Simulation summary

When ordered Cd0.75Zn0.25S (P-43m, cubic) is calculated with r2SCAN, the one-dimensional r.m.s. amplitude of vibration of cadmium atoms at 298 K is 0.128 Å, the one-dimensional r.m.s. amplitude of vibration of zinc atoms at 298 K is 0.120 Å and the one-dimensional r.m.s. amplitude of vibration of sulfur atoms at 298 K is 0.112 Å.

When holes in SrY2S4 (Pnma, orthorhombic) is calculated with r2SCAN + spin-orbit coupling, the maximum PF/τ at 300 K is 5.0 ×10¹⁰ W/(m K² s), the maximum PF/τ at 600 K is 13 ×10¹⁰ W/(m K² s) and the maximum PF/τ at 900 K is 21 ×10¹⁰ W/(m K² s).

We ran r2SCAN + spin-orbit coupling on Ba2SrTe3 (P-3m1) and found that its intrinsic carrier density at 900 K is 2e+15 per cm³.

When Ba2TiOF6 (Cc, monoclinic) is calculated with r2SCAN, the elastic stiffness constant C46 is 1.6 GPa.